HSE06 gives C on Ge's site next to C on Ge's site in diamond-cubic Ge (space group Fd-3m) (net spin 0 μB at charge 0 and 1 μB at charge -1) (remark: a lower electronic state was found; the pair isn't bound at some charges; one vibration describes it poorly; from an extrapolated curve; such barriers missed their lab check, and real ones can be far lower) a classical electron-capture energy barrier from the crossing of the configuration-coordinate curves, initial charge 0 of 0.48 eV, a Marcus barrier for conduction-band electron capture by the 0 charge state of 0.12 eV and a Marcus activation energy for hole capture by the defect in charge state -1 of 0.02 eV.
HISS gives a hafnium–oxygen divacancy in monoclinic HfO2 (on O bonded to 3 Hf at 2.08 Å on average, magnetization 0 μB per cell at charge -2 and 1 μB per cell at charge -3, not the lowest-energy form at charge -3) (remark: such barriers missed their lab check, and real ones can be far lower) a classical electron-capture energy barrier from the crossing of the configuration-coordinate curves, initial charge -2 of 0.12 eV.
HISS gives N at the O position in cubic Y2O3 (space group Ia-3) (total magnetic moment 0 μB for q = +1 and 1 μB for q = 0) (remark: one charge is never the lowest (negative U); the spin is unsure; a lower electronic state was found; the carrier changes its orbital on the way; one vibration describes it poorly; the host also self-traps holes; such barriers missed their lab check, and real ones can be far lower) a classical barrier to hole trapping by the defect in charge state 0, from configuration-coordinate curves of 0.06 eV.
DD-r2SCAN predicts that a complex of La at the Al position and a missing O atom in alpha-Al2O3 (total magnetic moment 1 μB for q = +3 and 0 μB for q = +2) (remark: such barriers missed their lab check, and real ones can be far lower) has a classical barrier to hole trapping by the defect in charge state +2, from configuration-coordinate curves of 0.02 eV and a Marcus activation energy for hole capture by the defect in charge state +2 of 0.02 eV.